Calculated properties

Compound, Space group, System, Method, E_vac − E_CBM [eV]
BaGeSiS₄ (001) surface, "P2₁/m, no. 11", "top layer 2 S, then BaGeSi, from the bulk band edges", HSE06, 2.6